DFT results

## amorphous In2O3, In atom (bonded to 5 O; 3.90 Å from the defect) at interstitial H (charge +1; as a hydroxyl; nearest metals In at 2.6 Å, In at 2.6 Å, In at 2.6 Å, In at 3.1 Å and In at 3.5 Å)
r2SCAN results
remark: such values missed their lab check, which had only other elements; a learned potential made the glass
quadrupole coupling C_Q of ¹¹⁵In: 263 MHz
field-gradient asymmetry η: 0.47